DFT results

According to HSE06 (relaxed in HSE06), H_i in a-In-Si-O (In:Si = 14:1) (Fermi level at the conduction band minimum, against ½H2) (remark: a learned potential made the glass; not checked against measurements) has a standard deviation over samples of the formation energy at the most stable site, charge +1 of 0.13 eV and a sample-to-sample standard deviation of the defect formation energy at the lowest-energy site (q = -1, only hydride configurations counted at q = -1) of 0.32 eV.